## CoPtRhTa (Pmmm)
SevenNet-0 (machine-learned potential) results
frequency of the lowest Γ-point optical mode (negative values denote imaginary frequencies): 76.65 1/cm

## Hf2MnS3Se3 (Cm)
rVV10 results
frequency of the lowest Γ-point optical mode (negative values denote imaginary frequencies): 45.43 1/cm

## CsICl6 (R-3)
PET-MAD-S 1.6 (machine-learned potential) results
frequency of the lowest Γ-point optical mode (negative values denote imaginary frequencies): 38.21 1/cm

## Au7Co (Fm-3m)
EAM (force field) results
remark: not the ground state
frequency of the lowest Γ-point optical mode (negative values denote imaginary frequencies): 42.37 1/cm